transition-state theory on optB88-vdW//r2SCAN+rVV10 predicts that MoCl5 adsorbed on a full inhibitor layer of pentanenitrile (bound by BuCN → C5H8N* + ½ H2; 2.8 per nm²), less one molecule per cell, on clean TiN(100) (at a gas pressure of 10 Pa, in a 1.78 nm² simulation cell) (remark: not checked against measurements; its electronic state is in doubt; with estimated vibrations) has a log10 of the fractional coverage of physisorbed or chemisorbed intact molecules in equilibrium with the gas at 400 °C, not counting reactions of 0.0.

transition-state theory on optB88-vdW//r2SCAN+rVV10 predicts that the reaction N-H* + HfCp(NMe2)3 → N-Hf(C5H5)(NMe2)2* + HNMe2 (HfCp(NMe2)3 = (cyclopentadienyl)tris(dimethylamido)hafnium) on NH2-covered SiO2(101) in the α-cristobalite phase with an areal density of 4.9 NH2/nm² (at a gas pressure of 10 Pa, in a 1.63 nm² simulation cell) (remark: r2SCAN+rVV10 missed its lab check on sticking probabilities; the slab has a lower form; the surface is metastable, as it has a lower form) has a log10 of the net turnover frequency in s⁻¹ at 150 °C, neglecting competing reactions of 1.5, a log10 of the net turnover frequency in s⁻¹ at 250 °C, neglecting competing reactions of 0.4, a log10 of the net turnover frequency in s⁻¹ at 350 °C, neglecting competing reactions of -0.3 and a log10 of the net turnover frequency in s⁻¹ at 450 °C, neglecting competing reactions of -0.8.